NbRuPtGa (space group I4̄m2, No. 119)
functional: r2SCAN
states at the Fermi level per eV per atom of its element (Nb 4d): 0.30
states at the Fermi level per eV per atom of its element (Ru 4d): 0.13
states at the Fermi level per eV per atom of its element (Pt 5d): 0.12
states at the Fermi level per eV per atom of its element (Ga 4s): 0.004
states at the Fermi level per eV per atom of its element (Ga 4p): 0.088

ordered VW₀.₇₅Mo₀.₂₅ (space group Pmmm, No. 47)
functional: r2SCAN
states at the Fermi level per eV per atom of its element (V 3d): 0.76
states at the Fermi level per eV per atom of its element (W 5d): 0.58
states at the Fermi level per eV per atom of its element (Mo 4d): 0.54

Sr₂NiZn (space group R3m, No. 160)
functional: r²SCAN+rVV10
states at the Fermi level per eV per atom of its element (Sr 4d): 0.61
states at the Fermi level per eV per atom of its element (Ni 3d): 0.41
states at the Fermi level per eV per atom of its element (Zn 3d): 0.009

MgNbRuRh (space group F-43m)
functional: r2SCAN
states at the Fermi level per eV per atom of its element (Nb 4d): 0.12
states at the Fermi level per eV per atom of its element (Ru 4d): 0.13
states at the Fermi level per eV per atom of its element (Rh 4d): 0.12

La₃FeC₄ (space group C2/m, No. 12)
functional: r2SCAN
states at the Fermi level per eV per atom of its element (La 5d): 0.42
states at the Fermi level per eV per atom of its element (La 4f): 0.068
states at the Fermi level per eV per atom of its element (Fe 3d): 0.40
states at the Fermi level per eV per atom of its element (C 2p): 0.11

SrScSn (space group P4/nmm, No. 129)
functional: r2SCAN
states at the Fermi level per eV per atom of its element (Sr 4d): 0.098
states at the Fermi level per eV per atom of its element (Sc 3d): 0.27
states at the Fermi level per eV per atom of its element (Sn 5s): 0.001
states at the Fermi level per eV per atom of its element (Sn 5p): 0.037

MoNiPt (space group Imm2)
functional: r2SCAN
states at the Fermi level per eV per atom of its element (Mo 4d): 0.90
states at the Fermi level per eV per atom of its element (Ni 3d): 0.56
states at the Fermi level per eV per atom of its element (Pt 5d): 0.30

V₇Fe₆ (space group R3̄m, No. 166)
functional: r2SCAN
states at the Fermi level per eV per atom of its element (V 3d): 0.96
states at the Fermi level per eV per atom of its element (Fe 3d): 0.53

FeNiRh₆ (space group P4/mmm, No. 123)
functional: r2SCAN
states at the Fermi level per eV per atom of its element (Fe 3d): 0.51
states at the Fermi level per eV per atom of its element (Ni 3d): 1.11
states at the Fermi level per eV per atom of its element (Rh 4d): 0.96

DyCu₄In (space group F4̄3m, No. 216)
functional: r2SCAN
states at the Fermi level per eV per atom of its element (Dy 5d): 0.070
states at the Fermi level per eV per atom of its element (Cu 3d): 0.013
states at the Fermi level per eV per atom of its element (In 5s): 0.00
states at the Fermi level per eV per atom of its element (In 5p): 0.098

Ni₅GaP (space group P4/mmm, No. 123)
functional: r2SCAN
states at the Fermi level per eV per atom of its element (Ni 3d): 0.14
states at the Fermi level per eV per atom of its element (Ga 4s): 0.029
states at the Fermi level per eV per atom of its element (Ga 4p): 0.096
states at the Fermi level per eV per atom of its element (P 3p): 0.084

BiZnF₆ (space group P3̄1c, No. 163)
functional: r2SCAN
states at the Fermi level per eV per atom of its element (Bi 6s): 0.90
states at the Fermi level per eV per atom of its element (Bi 6p): 0.008
states at the Fermi level per eV per atom of its element (Zn 3d): 0.12
states at the Fermi level per eV per atom of its element (F 2p): 0.29